{"formula": "Cs-Ag-Au compound Cs4Ag3Au", "sg": "P4/mmm", "xc": "r2SCAN", "theoretical energy gap [eV]": 0.00}
{"formula": "sodium gold telluride NaAuTe", "sg": "P63/mmc", "xc": "HSE06", "theoretical energy gap [eV]": 0.00}
{"formula": "strontium neptunium oxide SrNpO4", "sg": "R-3m", "xc": "PBE", "theoretical energy gap [eV]": 0.00}
{"formula": "PON", "sg": "Cc", "xc": "r2SCAN", "theoretical energy gap [eV]": 5.79}